According to r2SCAN+rVV10, SnSb2Se5 in P1 has a Pugh's ductility index (B/G) of 2.18, a speed of longitudinal sound waves of 2.06 km/s, a transverse sound velocity of 1.10 km/s, an average elastic wave velocity vm of 1.23 km/s, a Debye temperature TD of 114 K and a minimal lattice thermal conductivity (k_min) of 0.23 W/(m K).

At the DFT-r2SCAN level, Tb5Si3C in P63/mcm shows an ε2 at 3 eV excluding the intraband (Drude) term of 11 and an ε2 at 5 eV excluding the intraband (Drude) term of 10.

According to DFT-r2SCAN, OsPa3Cs2O12 in R-3m has a DOS at the Fermi level of 0.14 per eV per atom.

At the DFT-r2SCAN level, Sr2Ga5Sn in Cmcm shows a formation enthalpy of -0.48 eV per atom.

At the r2SCAN+rVV10 level, CsTlWS4 in P21/m shows a stiffness matrix element C44 of 5.0 GPa, a stiffness matrix element C55 of 6.5 GPa, a stiffness matrix element C66 of 3.7 GPa, a stiffness matrix element C15 of -1.5 GPa, a stiffness matrix element C25 of 0.2 GPa and a stiffness matrix element C35 of 3.9 GPa.

At the r2SCAN+rVV10 level, the 119Sn Mössbauer spectrum of SnMgCu2Te4 in I-4 shows an isomeric shift of Sn referred to CaSnO3 or SnO2 of 2.07 mm/s, a quadrupole splitting ΔEQ of Sn of -0.02 mm/s, an EFG tensor eigenvalue Vzz for Sn of 0.28 ×10²¹ V/m² and a η of the EFG at Sn of 0.00.

At the r2SCAN+U level, MnPbLiCl6 in P-31c shows a magnitude of the Mn spin magnetic moment with spin-orbit coupling of 4.07 Bohr magnetons and a net spin moment μS from a spin-orbit calculation of 4.00 μB per formula unit.

According to DFT-r2SCAN, Cr2W3 in P4/mmm has an incompressibility of 295 GPa.

At the r2SCAN+rVV10 level, GaCu2AgTe4 in I-42m shows an ε2 at 3 eV excluding the intraband (Drude) term of 3.8 and an ε2 at 5 eV excluding the intraband (Drude) term of 11.

At the DFT-r2SCAN level, Sn2Lu in Cmcm shows a wavelength at the reflectance minimum of 410 nm and a reflectivity at the dip of 52 %.

At the DFT-r2SCAN level, Sc6Rh5Pt in Cmmm shows a stiffness matrix element C11 of 219 GPa, a stiffness matrix element C12 of 103 GPa, a stiffness matrix element C13 of 128 GPa, a stiffness matrix element C22 of 220 GPa, a stiffness matrix element C23 of 127 GPa and a stiffness matrix element C33 of 199 GPa.

At the r2SCAN+rVV10 level, PdBa4 in P2/m shows a mean net atomic charge of Ba from Bader analysis of 0.47 e and a mean net atomic charge of Pd from Bader analysis of -1.86 e.